Calculated properties

1. H_i point defect near the interface of a-HfO2 on a-SiO2, depth of 5.5 Å in amorphous HfO2 from interface 2, 1 O neighbor(s) in charge state +2, 3 Hf neighbor(s) in charge state -1: DFT-HSE06 (remark: one site in one model; shallow levels aren't counted) equilibrium charge state for E_F = E_VBM of a-HfO2 1 e, thermodynamically stable charge state for E_F at the a-HfO2 CBM -1 e